First-principles data

Within DFT-PBEsol, chemical (antisite) disorder in ScAl in Pm3̄m (long-range order parameter 0.00, where 1 is ordered and 0 random, begun with parallel moments) (remark: the lattice partly rebuilt itself on relaxing; a cell changed shape, which a film might not allow; relaxed without spin) is found to have an approximate relative contribution of scandium to the PDOS at EF of 94 % and an approximate relative contribution of aluminum to the PDOS at EF of 6 %.

Within r2SCAN on PBEsol geometries, randomly placed Rh atoms on Cu sites in Cu in Fm-3m (12.0 per 100 lattice sites) is found to have an approximate relative contribution of copper to the PDOS at EF of 60 % and an approximate relative contribution of rhodium to the PDOS at EF of 40 %.

Antimony atoms randomly occupying ruthenium lattice sites in Ru in P6₃/mmc (3.1 per 100 lattice sites) was studied in r2SCAN on PBEsol geometries, where its approximate relative contribution of ruthenium to the PDOS at EF equals 100 % and its approximate relative contribution of antimony to the PDOS at EF equals 0.0 %.

Randomly placed In atoms on Rh sites in Rh in Fm-3m (12.0 per 100 lattice sites) was studied in r2SCAN on PBEsol geometries, where its approximate relative contribution of rhodium to the PDOS at EF equals 98 % and its approximate relative contribution of indium to the PDOS at EF equals 2 %.

Within r2SCAN on PBEsol geometries, silicon atoms randomly occupying zirconium lattice sites in Zr₂Si in I4/mcm (6.2 per 100 lattice sites, or 9% of the Zr sites) is found to have an approximate relative contribution of zirconium to the PDOS at EF of 92 % and an approximate relative contribution of silicon to the PDOS at EF of 8 %.

Within r2SCAN on PBEsol geometries, rhodium atoms randomly occupying molybdenum lattice sites in Mo in Im3̄m (3.0 per 100 lattice sites) is found to have an approximate relative contribution of molybdenum to the PDOS at EF of 93 % and an approximate relative contribution of rhodium to the PDOS at EF of 8 %.

Within DFT-PBEsol, randomly located oxygen interstitial defects (O_i) in VSi₂ in P6₂22 (5.8 per 100 lattice sites, begun with parallel moments) (remark: the interstitials may not be on their most stable site; not fully relaxed) is found to have an approximate relative contribution of vanadium to the PDOS at EF of 92 %, an approximate relative contribution of silicon to the PDOS at EF of 7 % and an approximate relative contribution of oxygen to the PDOS at EF of 1 %.

Randomly placed B atoms on N sites in ZrN in Fm-3m (12.0 per 100 lattice sites, or 24% of the N sites) was studied in r2SCAN on PBEsol geometries, where its approximate relative contribution of zirconium to the PDOS at EF equals 77 %, its approximate relative contribution of nitrogen to the PDOS at EF equals 16 % and its approximate relative contribution of boron to the PDOS at EF equals 8 %.